Calculated properties

compound, symmetry, case, functional, remark, result
AsH3 adsorbate on a clean amorphous InGaZnO4 substrate, -, "molecular adsorption, coverage 0.86 nm⁻²", HSE06-D3//r2SCAN+rVV10, "not checked against measurements; one small patch, and a learned potential made the glass", adsorption energy E_ads (negative = exothermic) -1.06 eV
"SiOCH model surface of methylated a-SiO2 (2.8 Si-CH3/nm², 1.4 OH/nm²)", -, "reaction O-H* + acetone → O-(acetone·H)*, A = 1.45 nm² per cell", optB88-vdW//r2SCAN+rVV10, r2SCAN+rVV10 missed its lab check on barriers; one patch of a glass that a learned potential made; the slab may have a lower form, transition-state energy relative to the adsorbed state 1.81 eV; E_TS relative to the separated reactants 0.83 eV
elementary step SiH3N(C(CH3)(NCH(CH3)2))(CH(CH3)2)* → SiH2N(C(CH3)(NCH(CH3)2))(CH(CH3)2)* + H* over CoSi2(111) with Si termination, -, -, optB88-vdW//rev-vdW-DF2, not checked against measurements, "energy change of the surface reaction, each species adsorbed on its own -1.31 eV"
the reaction Ru(cyclo[CCHCHCHCH])(Cp)* → Ru(Cp)* + cyclo[CCHCHCHCH]* on Ru(10-11), -, -, RPBE//rev-vdW-DF2, -, activation barrier relative to the adsorbed reactant 0.68 eV
intermediate in the aqueous cleavage of the Si-O bond of Si(OH)3-OTi(OH)3 (a cluster model of a silicate of Ti) by HF2⁻, -, "3 further explicit waters, etchant at 1 mol/L, associative path; at this point: adduct", ωB97M-V/SMD//B3LYP-D4, -, bond order (Wiberg) of the Si–O linkage to the departing fragment 0.68; q_IAO(central Si) 1.90 e; charge of the departing O atom in the intrinsic atomic orbital basis -0.87 e; new-bond Si–F Wiberg index 0.46
bilayer of α-In2Se3 (fourfold side up) on α-In2Se3 (fourfold side down) midway between AbBcA BaCcB and AbBcA CbAaC stacking, -, "stacking listed bottom to top, anions in uppercase, under an out-of-plane electric field D/ε0, positive pointing up, fixed atomic positions", rev-vdW-DF2, not checked against measurements, energy relative to AbBcA BaCcB stacking at -2 V/nm 23.26 meV per unit cell; energy relative to AbBcA BaCcB stacking at -1 V/nm 23.60 meV per unit cell; energy relative to AbBcA BaCcB stacking at -0.4 V/nm 23.78 meV per unit cell; energy relative to AbBcA BaCcB stacking at 0 V/nm 23.88 meV per unit cell; energy relative to AbBcA BaCcB stacking at 0.4 V/nm 23.98 meV per unit cell; energy relative to AbBcA BaCcB stacking at 1 V/nm 24.11 meV per unit cell
Ag, Fm-3m, "unsupported (111) film with a thickness of 1.9 nm, made, 8-monolayer film, J ∥ [1-21], 300 K", PBEsol + non-self-consistent spin-orbit coupling on rescaled r2SCAN geometries, not checked against measurements, ballistic conductance per unit width 20.9 G₀/nm; Sharvin conductance per unit area 0.866 ×10¹⁵ S/m²; area-normalized ballistic conductance relative to bulk 0.978; electrical conductivity normalized to the bulk value for the same constant relaxation time 0.947
"HexSH adsorbed on TiN(111), with a full layer of NH in the places of the next N", -, "coverage 0.68 per nm², intact", r2SCAN+rVV10, an idealized termination, deformation energy of the surface 0.04 eV; deformation energy of the adsorbate 0.01 eV; adsorbate-surface interaction energy E_int at the adsorbed geometry -0.77 eV; non-local van der Waals contribution to the adsorption energy -0.50 eV
titanium aluminum carbide (Ti2AlC), P6_3/mmc, "H hopping between interstitial positions, excluding tunneling effects, slowest principal axis of D, parallel to [001]", PBEsol + harmonic transition-state theory on rescaled r2SCAN geometries and vibrations, not checked against measurements, base-10 logarithm of the diffusivity D (m²/s) at 100 °C -31.8; base-10 logarithm of the diffusivity D (m²/s) at 400 °C -19.8; base-10 logarithm of the diffusivity D (m²/s) at 800 °C -14.4; activation energy for diffusion from the Arrhenius slope at 400 °C 1.97 eV; common logarithm of the diffusion frequency factor D₀ in m²/s at 400 °C -5.1
zirconium rhenium silicide (ZrReSi), P-62m, r2SCAN-optimized geometry, LAK + Boltzmann transport with a constant mean free path, the same calculation in r2SCAN missed its lab check; so anisotropic that a polycrystal's value can lie far from the mean, "weak-field ordinary Hall coefficient at 295 K with the magnetic field along the a axis 10.6 ×10⁻¹⁰ m³/C; ordinary Hall resistivity per unit field ρ_H/B at 295 K for weak B along c (negative for electron-like conduction) 34.6 ×10⁻¹⁰ m³/C; ordinary ⟨R_H⟩ (295 K, B → 0, orientation average) 18.6 ×10⁻¹⁰ m³/C"
one Pt atom on free-standing graphene with a divacancy rebuilt as three pentagons and three heptagons, -, -, r2SCAN+rVV10, this method missed its lab check, "E_ads at the most favorable site, referenced to the isolated atom, positive for binding 2.71 eV; energy of the transition state for crossing the sheet, with the free atom as zero 0.16 eV; most favourable site energy per Pt atom relative to bulk Pt 3.40 eV; transition-state energy for passing through the sheet, relative to bulk Pt 6.27 eV; ΔE_min (ref. adatom on pristine sheet) -0.96 eV; energy at the top of the pass-through path measured from the adatom state on the pristine monolayer 1.91 eV"
reaction Ni(tmeda)* → Ni(CH3N(CH3)CH2CHN(CH3)CH3)* + H* on Ni(111), -, tmeda: tetramethylethylenediamine, r2SCAN+rVV10//rev-vdW-DF2, this method puts whole depositions too far uphill, "energy change of the surface reaction, each species adsorbed on its own 0.65 eV"
reaction Rh(acac)* + O* → Rh(CH3C(O)CHC(CH2)O)* + OH* on Rh(111), -, acac: acetylacetonate, optB88-vdW//rev-vdW-DF2, this method puts whole depositions too far uphill, "energy change of the surface reaction, each species adsorbed on its own -0.16 eV"
zincblende GaAs, F-43m, "As-site O (O_As), charge state -1, off-center O, free-carrier scattering neglected, defect concentration 1×10²⁰ cm⁻³", HSE06 (partly with r2SCAN force constants) + T-matrix and Boltzmann transport, "the same calculation in r2SCAN missed its lab check on dopants that give free carriers; the defect's scattering is probably a little low; from a small supercell, whose images affect the defect strongly", lattice thermal conductivity κ_L at 300 K including only the force-constant perturbation of the defect 14.5 W m-1 K-1
gaseous Ta(SiH3)F4, -, name: tetrafluoro(silyl)tantalum, ωB97M-V//ωB97X-D3(BJ), not checked against measurements, ionisation energy (vertical) 10.69 eV; adiabatic IP (cation undergoes rearrangement) 8.33 eV; VEA 0.88 eV; adiabatic EA 1.55 eV; anion vertical detachment energy 2.24 eV
elementary step IrCl(CO)3* + AlH2* → Ir(CO)3* + AlH2Cl* on Al/Ir-terminated IrAl(110), -, -, harmonic transition-state theory on RPBE//rev-vdW-DF2, "a bond is so stretched that an adsorbate may be little more than its pieces; the barrier may be far too high, as the path may not begin at the reactant's lowest pose; only an estimate, as no saddle converged", "log10 of the forward reaction rate per site in s⁻¹ at unit coverages and 200 °C 4.6; log10 of the forward reaction rate per site in s⁻¹ at unit coverages and 300 °C 6.0; log10 of the forward reaction rate per site in s⁻¹ at unit coverages and 400 °C 7.1; common logarithm of the rate constant of the back reaction in s⁻¹ per site, at 300 °C and unit coverages -10.8"
Zr(NMe2)4 adsorbed on amorphous HfO2 with 6.7 OH per nm², -, "molecular adsorption, coverage 0.84 nm⁻²", ωB97M-V//r2SCAN+rVV10, "not checked against measurements; one small patch, and a learned potential made the glass; at best metastable, as a reacted form is lower in r2SCAN+rVV10; a bond of the surface opens", adsorption energy E_ads (negative = exothermic) -2.25 eV
Al3V (vanadium trialuminide), I4/mmm, "Cl substituting for Al in an off-center position, Al 4d site, D0_22 structure", r²SCAN, it's magnetic in only some functionals, defect relaxation volume (256-site supercell) 9.0 Å^3; distance from the point-defect atom to the closest vanadium atom 2.39 Å; distance of the Cl defect atom from the centre of its site 0.73 Å
rutile SnO2, P4_2/mnm, Sn-site Co (Co_Sn), DD-RSH-CAM, -, "d_min(Co–O), q = +3 1.77 Å; off-center displacement of Co (charge state +3) 0.52 Å; d_min(Co–O), q = +1 1.85 Å; off-center displacement of Co (charge state +1) 0.26 Å; d_min(Co–O), q = 0 1.95 Å; off-center displacement of Co (charge state 0) 0.12 Å"
free-standing (001) slab of polar orthorhombic (Pca21) Hf0.5Zr0.5O2 with 6 cation layers, -, "P ∥ c, alternating Hf/Zr planes, 1 H2O(ads) per face and 1 H⁺ moved (P+ face → P− face) per 26 Å²", one-shot HSE06 on r2SCAN+rVV10 orbitals and geometries, not checked against measurements, "surface energy per unit area (mean of both faces, relative to the crystal and free H2O at 0 K) 0.70 J/m^2; relative energy (references: bulk monoclinic P21/c and free H2O, 0 K) 259.5 meV per cation; energy of the parent bulk crystal relative to the bulk monoclinic (P21/c) phase 66.7 meV per cation"
amorphous In-Ga-Zn oxide (In:Ga:Zn = 5:1:3), -, "Zn atom (bonded to 5 O; 3.70 Å from the defect) at interstitial H (charge -1; as H on metal; nearest metals In at 1.8 Å, Zn at 1.9 Å, In at 2.7 Å, Zn at 2.8 Å and Zn at 3.6 Å)", r²SCAN, "not checked against measurements; a learned potential made the glass; usually not the lowest form at this charge; without the cell's charged background, about 0.2 eV higher per unit of positive charge; with the core hole its sign may differ", "ΔE_B(Zn 1s, initial state) with respect to the pristine-film Zn average -0.31 eV; initial-state Zn 1s core-level binding energy shift relative to the same atom in the defect-free structure -0.20 eV"
gas-phase reaction AlMe2(NEt2) → AlMe2(NHEt) + C2H4, -, -, CCSD(T)//PBE0-D3(BJ), not checked against measurements, "ΔH^‡(298 K), single step 292.9 kJ/mol"
alpha-Al2O3, R-3c, "Si on Al's site next to a vacancy of O, charge -2, spin 1/2, about C1 symmetry, nucleus: Si with 1 O at 1.90 Å, part of the defect and with the most spin", PBEsol on HSE06 geometries, the isotropic part lacks core polarization, ²⁹Si isotropic hf coupling (A_xx + A_yy + A_zz)/3 -705 MHz; ²⁹Si anisotropic hyperfine parameter b (with A∥ = a + 2b) -69.6 MHz
ligand exchange reaction [Au(H2O)2]⁺ + Cl⁻ → [AuCl(H2O)] + H2O in water, -, -, DLPNO-CCSD(T)/CBS//B3LYP-D4 plus ωB97M-V/SMD solvation with no outer waters, the same calculation in ωB97M-V/SMD missed its lab check; the method's mean absolute error on like measurements is 9.5 log units, log10 K_assoc at T = 25 °C 20.7
Si32P4O74 supercell representing PSG with Si/P = 8, -, "reaction Si-O + H2 → Si-H + H-O of one molecule with one Si-O bond, for cleavage of one 1.63 Å bond selected for a low transition-state energy, where the attacked Si has 4 O neighbors and the departing O has 2 Si neighbors, with an Si–O–Si angle of 127°", rev-vdW-DF2 on r2SCAN+rVV10 geometries, the same calculation in r2SCAN+rVV10 missed its lab check on reaction energies; the glass is a bond-switching model, "reaction energy ΔE referenced to the isolated molecule and the bare glass, negative if favorable 0.98 eV"
"substitutional H_O in the a-HfO2-based stack between W(110) electrodes, O excess 6.2 nm⁻²", -, "at interface 1, 1.3 Å away from the last atomic plane of the electrode, bonded to 1×Hf and 2×W, 8.8×10¹³ cm⁻²", HSE06, one site in one model; only its sign was checked against measurements, change in the barrier to electrons at the gate electrode (positive when the effective work function goes up) -0.08 eV
a-In–Ga–Zn–O with cation ratio In:Ga:Zn = 2:1:1, -, "O atom (bonded to 3 In and 1 Zn; 3.72 Å from the defect) at interstitial H (charge +1; as a hydroxyl; nearest metals Zn at 2.6 Å, In at 2.6 Å, In at 2.6 Å, Zn at 3.0 Å and Ga at 3.0 Å)", r²SCAN, "not checked against measurements; a learned potential made the glass; without the cell's charged background, about 0.2 eV higher per unit of positive charge; with the core hole its sign may differ", "ΔE_B(O 1s, initial state) with respect to the pristine-film O average 0.27 eV; initial-state O 1s core-level binding energy shift relative to the same atom in the defect-free structure 0.16 eV"
amorphous In-Zn oxide (In:Zn = 1:5), -, "O atom (bonded to 1 In and 3 Zn; 3.64 Å from the defect) at interstitial H (charge +1; as a hydroxyl; nearest metals Zn at 2.3 Å, Zn at 2.4 Å, Zn at 2.4 Å, Zn at 2.5 Å and Zn at 2.9 Å)", HSE06 on r2SCAN geometries, such values missed their lab check; a learned potential made the glass; includes a lasting rearrangement of the glass, oxygen-17 quadrupolar coupling C_Q 1.73 MHz
gas-phase electron-impact dissociative ionization e + BH(AsH3) → BH⁺ + AsH3 + 2e, -, -, PBE0-D3(BJ)//ωB97X-D3(BJ), "not checked against measurements; a ground state's spin is unsure; a species has a lower, rearranged form; the neutral has a lower form", thermochemical threshold at 0 K 10.36 eV
bare W(110) surface versus an amorphous Si3N4 surface with 4.3 NH2 per nm² and 4.3 NH per nm², -, "initial uptake of bis(cyclopentadienyl)dimethylhafnium after the inhibitor bis(dimethylamino)dimethylsilane (100 Pa; a layer with a one-molecule gap in each cell wherever it stays), precursor gas at 10 Pa", transition-state theory on optB88-vdW//r2SCAN+rVV10 (no better than guessing on published processes), "r2SCAN+rVV10 missed its lab check on sticking probabilities; first steps on ideal surfaces, not a film's selectivity; one patch of a glass that a learned potential made; the limits are for a further step that takes 1 s or no time; the slab has a lower form; this approach missed its lab check on selectivity; uptake on W(110) is rough", "log10 uptake-rate ratio, W(110) over Si3N4, at 150 °C (lower bound) -1.1; log10 uptake-rate ratio, W(110) over Si3N4, at 250 °C (lower bound) -3.4; log10 uptake-rate ratio, W(110) over Si3N4, at 350 °C (lower bound) -5.0; orders of magnitude by which uptake on W(110) is faster than on Si3N4 at 150 °C, upper limit 7.0; orders of magnitude by which uptake on W(110) is faster than on Si3N4 at 250 °C, upper limit 7.0; orders of magnitude by which uptake on W(110) is faster than on Si3N4 at 350 °C, upper limit 6.9"
initially clean bixbyite In2O3(111) with 3.4 O atoms per nm² each replaced by 2 Cl, -, surface area of 1.78 nm² per cell, r2SCAN+rVV10, "a rebuilt layer, which a real surface needn't reach", slab VBM vs. vacuum -7.23 eV; LUMO energy of the slab with respect to the vacuum level -5.70 eV
hydroxyl-terminated hexagonal La2O3(0001) with a surface OH density of 10.0 nm⁻², -, "surface O atom (bonded to 2 La, and to Hf of the adsorbate; 0.2 Å below the adsorbate-free surface's top heavy atom; one of 2 alike) beside the adsorbed product of the step O-H* + O-Hf(NEtMe)3* → (O)2Hf(NEtMe)2* + HNEtMe (earlier: Hf(NEtMe)4 binds at O-H and loses NEtMe as HNEtMe), adsorption density 0.83 nm⁻²", PBEsol ΔSCF on r2SCAN+rVV10 geometries, "its lab check passed, but had no case like this; one of several forms of this termination; the surface is metastable, as it has a lower form; the product may have lower forms; a little less sure, as it converged slowly", oxygen 1s ionisation energy referred to the adsorbate-free surface's vacuum level after calibration against a single measured line 532.69 eV